Computed values

When arsenic trifluoride [No. 194] is calculated with HSE06+BSE, the median of the energy distribution of optical transitions is 5.968 eV.
When O6TeW [No. 143] is calculated with GW (G₀W₀@PBE), the median of the energy distribution of optical transitions is 6.519 eV.
When anatase titanium dioxide [No. 141] (uniaxial strain ∥ [100]: -1.5%) is calculated with r2SCAN meta-GGA, the median of the energy distribution of optical transitions is 5.932 eV, the E_strained − E_unstrained is 2.179 meV/atom and the axial stress under uniaxial loading (tensile positive) is -3.933 GPa.
When Al3AsInSb3 [No. 38] is calculated with TM, the median of the energy distribution of optical transitions is 3.601 eV.
We ran r²SCAN+rVV10 on HfSn4S4Se6 [P3m1] (+2% biaxial strain in the (0001) plane) and found that its median of the energy distribution of optical transitions is 4.749 eV, its E_strained − E_unstrained is 8.649 meV/atom and its avg. in-plane stress (+ = tension) is 2.731 GPa.
When MgCu2F8 [I422] is calculated with r2SCAN meta-GGA, the median of the energy distribution of optical transitions is 4.042 eV.
We ran r2SCAN meta-GGA on ordered GaP0.75As0.25 [No. 121] and found that its median of the energy distribution of optical transitions is 4.721 eV.
We ran r2SCAN meta-GGA on Hf2O8SnZr [No. 111] and found that its median of the energy distribution of optical transitions is 9.078 eV.